According to LDA, Br at the Te position (BrTe) (site 3 of 3) in monoclinic zirconium tritelluride (space group P21/m) (1 out of 24) (remark: doubtful) has a density of states N(E) averaged over approximately E_F ± 0.4 eV of 0.302 states/eV per atom.
At the r2SCAN+D3(BJ) level, As at the Si position (AsSi) in C54 titanium disilicide (1 out of 24) shows a density of states N(E) averaged over approximately E_F ± 0.4 eV of 0.328 states/eV per atom.
According to r2SCAN, In at the Pd position (InPd) (site 2 of 4) in tetragonal Zn2Pd9Hf (space group P4/mmm) (1 out of 36) has a density of states N(E) averaged over approximately E_F ± 0.4 eV of 0.671 states/eV per atom.
According to HSE03, a neutral Nb-on-Ta antisite (NbTa) (site 2 of 2) in trigonal Nb2TaCN2 (space group P3m1) (periodic cell with 48 atoms) has a density of states N(E) averaged over approximately E_F ± 0.4 eV of 0.263 states/eV per atom.